Computed values

According to PBEsol+DMFT at 600 K with a fixed double counting, paramagnetic, CsTi2BiTe (I4mm) (double counting: fixed, bands: pbesol, kelvin: 600) has a paramagnet's gap by DMFT of 0.0 eV, a mass enhancement by DMFT of 1.98, an electronic heat capacity coefficient γ by DMFT, per formula unit of 41.7 mJ/(mol K²), a paramagnet's largest lasting local moment along one axis by DMFT of 0.96 μB and a largest instantaneous local moment along one axis by DMFT of 1.86 μB.
At the r²SCAN+DMFT at 600 K with a fixed double counting, paramagnetic level, LiNbFe2SiP (P4/nmm) (double counting: fixed, bands: r2scan, kelvin: 600) shows a paramagnet's gap by DMFT of 0.0 eV.